DFT results

Formula, Case, Theory, Remark, Result
OH-terminated β-Ga2O3(010) with 5.8 terminal OH/nm² plus 5.8 bridging OH/nm², "reaction O-GaEt2* + N2O → O-GaEt(OEt)* + N2 (oxidant's insertion; following O-H* + GaEt3 → O-GaEt2* + C2H6; the grafted Ga is bonded to one O and one OH of the surface), surface cell area 1.37 nm²", r2SCAN+rVV10, -, product-state bond length of the newly formed Ga–O bond 1.84 angstrom; product-state bond length of the newly formed C–O bond 1.42 angstrom
CH2CH_ad on the RhAl(110) facet terminated by both Al and Rh in the presence of 15.8 preadsorbed aluminum atoms per nm², 1.01 nm² surface supercell, optB88-vdW//rev-vdW-DF2, the same calculation in rev-vdW-DF2 missed its lab check on clean surfaces; the surface itself rearranges, energy of formation from CH4(g) and H2(g) 2.03 eV; shift in adsorption energy vs. the clean surface (positive if weaker) -0.06 eV
a-InGaZnO (In:Ga:Zn = 1:2:1), "In atom (neighbours O at 2.06, 2.12, 2.18, 2.31 and 2.63 Å; H at 1.76 Å; nearest metal Ga at 3.12 Å; 1.76 Å from the defect) at an O vacancy with two H 2.2 and 4.7 Å away (charge +2; as one H on metal and a hydroxyl; the missing O was bonded to 2 In, 1 Ga and 1 Zn; the metals nearest to the vacant site are Zn at 2.0 Å, Ga at 2.1 Å, In at 2.5 Å, In at 2.9 Å and Ga at 3.2 Å)", LAK on r2SCAN geometries, "such values missed their lab check, which had only other elements; a learned potential made the glass", C_Q (e²qQ/h) of ¹¹⁵In -345 MHz; EFG asymmetry parameter η 0.46
HCOOH* → HCO* + OH* on PF3-precovered Mo(110) (3.6 PF3/nm²), 1.12 nm² surface supercell, harmonic transition-state theory on rev-vdW-DF2, this method missed its lab check on clean surfaces' barriers, "log10 of the forward rate constant in s⁻¹ at 200 °C 10.9; log10 of the forward rate constant in s⁻¹ at 300 °C 11.3; log10 of the forward rate constant in s⁻¹ at 400 °C 11.7; log10(k_rev/s⁻¹) at 300 °C, per site at unit coverages -3.1"